Simulation summary

- hydroxylated α-cristobalite SiO$_{2}$(101) (single silanols, 4.9 OH/nm²), band of the bend of OH bonded to Si (the highest in wavenumber of 3 such; 2 modes per cell) at the reacting site after the step Ge-O-H* + HfCl4 → Ge-O-HfCl3* + HCl (earlier: GeCl4 binds at O-H and loses Cl as HCl, then H2O replaces the grafted group's Cl with OH, releasing HCl (three times)), simulation cell of 1.6 nm²: DFT (PBEsol) (remark: not checked against measurements; the product may have lower forms; rough, from few k-points) IR intensity per cell summed over both in-plane directions 170 km/mol